DFT results

- the reaction Mo(cyclo[CCHCHCHCHCH])* → Mo* + cyclo[CCHCHCHCHCH]* on Mo(110): harmonic transition-state theory on RPBE//rev-vdW-DF2 base-10 logarithm of the forward reaction rate constant in s⁻¹ at 200 °C 7.4, base-10 logarithm of the forward reaction rate constant in s⁻¹ at 300 °C 8.4, base-10 logarithm of the forward reaction rate constant in s⁻¹ at 400 °C 9.1, 300 °C reverse rate constant per site at unit coverages, log10(k/s⁻¹) 12.5
- elementary step CH2C(O)CHCC* + * → CCCHCO* + CH2* on Ru(10-11): harmonic transition-state theory on rev-vdW-DF2 (remark: this method missed its lab check on barriers) base-10 logarithm of the forward reaction rate constant in s⁻¹ at 200 °C 3.8, base-10 logarithm of the forward reaction rate constant in s⁻¹ at 300 °C 5.5, base-10 logarithm of the forward reaction rate constant in s⁻¹ at 400 °C 6.7, 300 °C reverse rate constant per site at unit coverages, log10(k/s⁻¹) 4.9